First-principles data

HSE run on cubic perovskite BaMoO3 (space group Pm-3m, cubic), -3% uniaxial strain along [111] finished: minimum optical phonon frequency ω_min at the Γ point (imaginary modes negative) = 138.9 cm-1
GGA-PBEsol run on L12 TaRh3 (space group Pm-3m, cubic), +2.4% uniaxial strain along [001] finished: minimum optical phonon frequency ω_min at the Γ point (imaginary modes negative) = 117.5 cm-1
PET-MAD-S 1.6+D3(BJ) (machine-learned potential) run on 1T-HfSe2 (space group P-3m1), -0.8% uniaxial strain along [1-100] finished: minimum optical phonon frequency ω_min at the Γ point (imaginary modes negative) = 111.6 cm-1
optB88-vdW run on tetragonal lanthanum oxybromide (LaOBr) (space group P4/nmm, tetragonal) finished: minimum optical phonon frequency ω_min at the Γ point (imaginary modes negative) = 95.69 cm-1
GGA-PBEsol run on tetragonal YBaCuFeO5 (space group P4mm, tetragonal), +2% uniaxial strain along [001], other dimensions held (remark: not the ground state) finished: minimum optical phonon frequency ω_min at the Γ point (imaginary modes negative) = 83.71 cm-1
GGA-PBEsol run on hexagonal Cu3Sn (space group P63/mmc, hexagonal), +1% biaxial strain in the (0001) plane finished: minimum optical phonon frequency ω_min at the Γ point (imaginary modes negative) = 81.00 cm-1
PET-OMat-S (machine-learned potential) run on rhombohedral ZnIn4N4S (space group R3m, rhombohedral) finished: minimum optical phonon frequency ω_min at the Γ point (imaginary modes negative) = 38.08 cm-1
PET-OMat-S (machine-learned potential) run on trigonal Mg2Pd3Sb (space group P-3m1, trigonal) finished: minimum optical phonon frequency ω_min at the Γ point (imaginary modes negative) = 70.57 cm-1
GGA-PBEsol run on orthorhombic selenium(IV) oxide (SeO2) (space group Fdd2, orthorhombic) (remark: doubtful: two programs disagree under PBEsol) finished: minimum optical phonon frequency ω_min at the Γ point (imaginary modes negative) = 23.62 cm-1
HISS run on monoclinic CoInSi (space group P21/m, monoclinic), +3% biaxial strain in the (010) plane finished: minimum optical phonon frequency ω_min at the Γ point (imaginary modes negative) = 109.6 cm-1
PET-MAD-S 1.6 (machine-learned potential) run on rhombohedral Zr2BiSb (space group R3m, rhombohedral), -0.75% uniaxial strain along [0001] finished: minimum optical phonon frequency ω_min at the Γ point (imaginary modes negative) = 108.5 cm-1
GGA-PBEsol run on tetragonal YZn6Sb (space group P4/mmm, tetragonal) finished: minimum optical phonon frequency ω_min at the Γ point (imaginary modes negative) = -37.82 cm-1
HSE run on monoclinic Cu2ZnSiSSe3 (space group Cm, monoclinic), +0.8% biaxial strain in the (001) plane finished: minimum optical phonon frequency ω_min at the Γ point (imaginary modes negative) = 68.59 cm-1
r²SCAN run on cubic perovskite BaFeO3, at 6 GPa finished: minimum optical phonon frequency ω_min at the Γ point (imaginary modes negative) = 165.5 cm-1
GGA-PBEsol run on B19 TiPd, +2.4% biaxial strain in the (100) plane finished: minimum optical phonon frequency ω_min at the Γ point (imaginary modes negative) = 70.70 cm-1
r²SCAN run on KNbO3 (space group Amm2), +3.38% shear strain between [001] and [100] finished: minimum optical phonon frequency ω_min at the Γ point (imaginary modes negative) = 156.0 cm-1, average electronic part of the relative permittivity = 4.838, polarization-averaged long-wavelength refractive index = 2.200; vs experiment: unstrained KNbO3 (Amm2): electronic permittivity 4.69, refractive index 2.3